Calculated properties

formula; system; theory; average Bader charge of N [e]
wurtzite GaN co-doped with Zn (16.7% of cation sites) and Ge (16.7% of cation sites); no applied stress, one SQS realization with cell contents Ga32Zn8Ge8N48; r2SCAN+rVV10; -1.65